Computed values

Compound	Method	new Sn–Br bond length in the first product [Å]	Mayer bond order (MBO) of the newly formed Sn–Br bond in the first product	q_Hirshfeld(Sn) in product 1 [e]	Distance between the newly bonded H and Cl atoms in the second product [Å]	MBO of the newly formed H–Cl bond in product 2
gas-phase reaction SnCl2 + HBr → SnBrCl + HCl	ωB97X-D3(BJ)	2.49	1.04	0.46	1.28	0.99